compound; space group; system; functional; electronic DOS in a window of about ±0.4 eV centered on the Fermi energy [states/eV per atom]
tetragonal Ca2AgZn4Ge3; P-4m2; neutral calcium monovacancy, 30-atom cell; LDA; 0.303